With r²SCAN, we obtain for Ba3Mg2Cu2As4 (space group P-3m1) a conduction-band effective mass of 0.66 m0. Calculations on BaPb2Te2Se (space group Immm) with DFT-LDA yield a conduction-band effective mass of 0.18 m0. With OFR2, we obtain for Zr4Rh4SbAs3 (space group P-43m) (-0.75% axial strain in the [001] direction) (remark: doubtful) a conduction-band effective mass of 0.35 m0. Calculations on SrCaSnPbTe4 (space group P2/m) (+3% uniaxial strain along [010], other dimensions held) with HSE yield a conduction-band effective mass of 0.21 m0. Calculations on C3H6O (space group P21/c) (at 6 GPa) with rVV10 (remark: doubtful) yield a conduction-band effective mass of 2.67 m0. With r²SCAN, we obtain for Na2LiSbS4 (space group C2) a conduction-band effective mass of 0.76 m0. Calculations on Al5As4Bi (space group I-4) with HLE16 yield a conduction-band effective mass of 0.10 m0. With r²SCAN, we obtain for TlPbBr3 (space group I4/mcm) a conduction-band effective mass of 0.25 m0. Calculations on Tl4CdHgSi2Se8 (space group P-42m) with SCAN yield a conduction-band effective mass of 0.42 m0. With r²SCAN, we obtain for SrPtSb2O6 (space group R3) (remark: doubtful: it relaxed to a cell whose proportions differ from the given one's by over 8%) a conduction-band effective mass of 0.79 m0. Calculations on Cu2CdSiS4 (space group I-42m) with BLYP yield a conduction-band effective mass of 0.15 m0. With HSE06+D3, we obtain for C5N4 (space group R3c) (at 1 GPa) a conduction-band effective mass of 2.06 m0. With r²SCAN, we obtain for MgZn4SSe4 (space group R3m) a conduction-band effective mass of 0.16 m0. Calculations on Rb2TiWN4 (space group I-4) (+2% biaxial strain parallel to (001)) with HISS+SOC yield a conduction-band effective mass of 0.56 m0. Calculations on Ba4Zr3TiO12 (space group P4/mmm) (4 GPa) with GGA-PBEsol yield a conduction-band effective mass of 0.68 m0. With v2-sregTM, we obtain for Cd3AsCl2Br (space group Pm) a conduction-band effective mass of 0.19 m0. With r²SCAN, we obtain for CsO2Cl (space group Cmcm) (+1.5% biaxial strain parallel to (100)) a conduction-band effective mass of 0.81 m0. Calculations on ScSiTe3 (space group P-31m) with DFT-LDA (remark: doubtful: the gap is so narrow that the bands may be inverted) yield a conduction-band effective mass of 0.42 m0. With HSE, we obtain for C2H12B2N2 (space group P21/c) (remark: doubtful) a conduction-band effective mass of 1.23 m0. Calculations on Cd6S5Te (space group R3) with GLLB-SC yield a conduction-band effective mass of 0.15 m0. Calculations on PbCd3Te4 (space group R3m) with GGA-PBEsol yield a conduction-band effective mass of 0.16 m0. With r2SCAN+rVV10, we obtain for C6H10INO2 (space group P-1) (8 GPa) (remark: doubtful) a conduction-band effective mass of 3.71 m0. Calculations on AlGeTaO6 (space group P42nm) with r²SCAN yield a conduction-band effective mass of 0.75 m0. With r2SCAN+D3(BJ), we obtain for C4H4TlI3N2 (space group P-1) (-1.5% axial strain in the [010] direction) (remark: doubtful) a conduction-band effective mass of 1.76 m0. With r2SCAN+D3(BJ), we obtain for C4H16Cl6N2Pt (space group Immm) (-2.4% uniaxial strain along [100]) (remark: doubtful) a conduction-band effective mass of 1.58 m0. With r²SCAN, we obtain for Mg7S2Te5 (space group R3m) a conduction-band effective mass of 0.29 m0. Calculations on C10H10Cl2CdN6O2 (space group P-1) with vdW-DF2 (remark: doubtful) yield a conduction-band effective mass of 4.46 m0. With HLE17, we obtain for MgSn2Br6 (space group C2/m) a conduction-band effective mass of 0.68 m0. With GGA-PBEsol, we obtain for Sc3SbIn2F14 (space group Imm2) (10 GPa) a conduction-band effective mass of 2.89 m0. With EV93, we obtain for PZO (PbZrO3) (space group Amm2) (+3% [100]/[010] shear strain) a conduction-band effective mass of 0.39 m0. Calculations on LiBiO2 (space group P4/nmm) with TPSS yield a conduction-band effective mass of 0.21 m0. Calculations on HfZrSi4C6 (space group Cm) ((001) plane strained biaxially by +2%, remaining dimensions unchanged) with GGA-PBEsol yield a conduction-band effective mass of 0.32 m0.